Simulation summary

MACE-MPA-0 (machine-learned potential) predicts that double perovskite barium magnesium tungstate (Fm3̄m) (uniaxial strain ∥ [001]: -4.5%, transverse dimensions constant) has a frequency of the lowest Γ-point optical mode (negative values denote imaginary frequencies) of 112.1 1/cm. GGA-PBE gives hexagonal GeN₂Zr (P6̄m2) a frequency of the lowest Γ-point optical mode (negative values denote imaginary frequencies) of -273.2 1/cm. GGA-PBEsol gives a free-standing 2D crystal of zirconium monochloride a frequency of the lowest Γ-point optical mode (negative values denote imaginary frequencies) of 78.89 1/cm. rev-vdW-DF2 gives trigonal SeTe₃Ti₂ (P3m1) a frequency of the lowest Γ-point optical mode (negative values denote imaginary frequencies) of 18.99 1/cm. GFN1-xTB (tight binding) predicts that Al7P4As2Sb (Cm) has a frequency of the lowest Γ-point optical mode (negative values denote imaginary frequencies) of 25.58 1/cm. r²SCAN gives tetragonal O₆PbSn₂Sr (P4/mmm) a frequency of the lowest Γ-point optical mode (negative values denote imaginary frequencies) of -82.79 1/cm. GGA-PBEsol predicts that rocksalt lutetium nitride (under biaxial strain of +0.8% in the (001) plane) has a frequency of the lowest Γ-point optical mode (negative values denote imaginary frequencies) of 189.0 1/cm. GGA-PBEsol predicts that trigonal AlAs₄Ga₃ (P3m1) (+2.4% axial strain in the [0001] direction) has a frequency of the lowest Γ-point optical mode (negative values denote imaginary frequencies) of 48.26 1/cm. PET-OMat-S (machine-learned potential) predicts that orthorhombic Hf₂N₄TaTi (Cmmm) has a frequency of the lowest Γ-point optical mode (negative values denote imaginary frequencies) of -67.20 1/cm. GGA-PBEsol gives monoclinic B₂GaInN₄ (Cm) a frequency of the lowest Γ-point optical mode (negative values denote imaginary frequencies) of 111.4 1/cm, an average ε∞ of 6.348 and a long-wavelength refractive index n∞ averaged over polarisation directions of 2.519. MACE-MPA-0 (machine-learned potential) gives Mg3CdZn4Te8 (Pm) a frequency of the lowest Γ-point optical mode (negative values denote imaginary frequencies) of 27.64 1/cm. PET-OMAD-S (machine-learned potential) predicts that tetragonal AgInO (P4/mmm) (external pressure of 2.5 GPa) (remark: doubtful: it relaxed to a cell whose proportions differ from the given one's by over 8%) has a frequency of the lowest Γ-point optical mode (negative values denote imaginary frequencies) of -198.8 1/cm. GGA-PBEsol gives α-cristobalite SiO2 (P41212) (-1.5% biaxial strain in the (001) plane) (remark: doubtful) a frequency of the lowest Γ-point optical mode (negative values denote imaginary frequencies) of 37.43 1/cm. PET-MAD-S 1.6+D3(BJ) (machine-learned potential) predicts that CdZnF4 (Cmmm) (at 6 GPa) has a frequency of the lowest Γ-point optical mode (negative values denote imaginary frequencies) of -81.18 1/cm. PET-OMAD-S (machine-learned potential) gives tetragonal O₆SeW (P4mm) a frequency of the lowest Γ-point optical mode (negative values denote imaginary frequencies) of -175.0 1/cm. r²SCAN gives zinc-blende AlP (F-43m) (+3.6% uniaxial strain along [110], other dimensions held) a frequency of the lowest Γ-point optical mode (negative values denote imaginary frequencies) of 412.2 1/cm. PET-OMat-S (machine-learned potential) predicts that rhombohedral tin triphosphide (R3̄m) (uniaxial strain ∥ [0001]: +4.5%, transverse dimensions constant) has a frequency of the lowest Γ-point optical mode (negative values denote imaginary frequencies) of 71.29 1/cm. CHGNet 0.3.0 (machine-learned potential) gives alpha-lanthanum a frequency of the lowest Γ-point optical mode (negative values denote imaginary frequencies) of 12.17 1/cm. r²SCAN+D3(BJ) gives trigonal S₄SnZr (P3̄m1) a frequency of the lowest Γ-point optical mode (negative values denote imaginary frequencies) of 27.74 1/cm. r²SCAN gives tetragonal Ge₂NaZn₂ (I4/mmm) a frequency of the lowest Γ-point optical mode (negative values denote imaginary frequencies) of 55.12 1/cm. EAM (force field) gives hexagonal close-packed silver (under biaxial strain of +2.4% in the (101̄0) plane) a frequency of the lowest Γ-point optical mode (negative values denote imaginary frequencies) of 64.67 1/cm. GGA-PBE predicts that CaCO3 (Ama2) has a frequency of the lowest Γ-point optical mode (negative values denote imaginary frequencies) of 93.81 1/cm, an average ε∞ of 2.722 and a long-wavelength refractive index n∞ averaged over polarisation directions of 1.650. Experimentally, CaCO3 (calcite) has a refractive index of 1.658 (at 589 nm, one index of a birefringent crystal). Experimentally, CaCO3 (calcite, R-3c) has an electronic permittivity of 2.683 (in the basal plane, extrapolated from visible refractive index, refractive index dispersion). MACE-MPA-0 (machine-learned potential) gives trigonal CsI₂K (P3̄m1) a frequency of the lowest Γ-point optical mode (negative values denote imaginary frequencies) of 42.76 1/cm. GGA-PBE gives CdHgSSe (P3m1) a frequency of the lowest Γ-point optical mode (negative values denote imaginary frequencies) of 27.58 1/cm. SevenNet-l3i5 (machine-learned potential) predicts that Hf3Si3N8 (R3) has a frequency of the lowest Γ-point optical mode (negative values denote imaginary frequencies) of 81.51 1/cm. MACE-MPA-0 (machine-learned potential) gives tetragonal Ba₂O₆SnTi (P4/mmm) a frequency of the lowest Γ-point optical mode (negative values denote imaginary frequencies) of -261.1 1/cm. DFT-LDA predicts that greenockite (cadmium sulfide) (shear strain of +2.25% between the [112̄0] and [0001] directions) has a frequency of the lowest Γ-point optical mode (negative values denote imaginary frequencies) of 42.03 1/cm. SevenNet-l3i5 (machine-learned potential) predicts that trigonal S₂ScTa (P3̄m1) has a frequency of the lowest Γ-point optical mode (negative values denote imaginary frequencies) of 119.6 1/cm. GGA-PBE gives Ti2PbSnO6 (R-3) a frequency of the lowest Γ-point optical mode (negative values denote imaginary frequencies) of 24.73 1/cm, an average ε∞ of 6.185, a long-wavelength refractive index n∞ averaged over polarisation directions of 2.487 and a birefringence (ne − no) of -0.273. GGA-PBE predicts that L10 PdZn (uniaxial strain ∥ [001]: +1.6%, transverse dimensions constant) has a frequency of the lowest Γ-point optical mode (negative values denote imaginary frequencies) of 149.6 1/cm. MACE-MPA-0 (machine-learned potential) predicts that orthorhombic O₅TiW (Pmn2₁) has a frequency of the lowest Γ-point optical mode (negative values denote imaginary frequencies) of 35.91 1/cm. PET-MAD-S 1.6 (machine-learned potential) gives AuCu3-type In₃Y a frequency of the lowest Γ-point optical mode (negative values denote imaginary frequencies) of 87.64 1/cm.